Simulation summary

compound, space group, method, modulus of rigidity (G) [GPa], Young's modulus of elasticity [GPa]
Pd2Pt3, R-3m, DFT (r2SCAN), 56, 155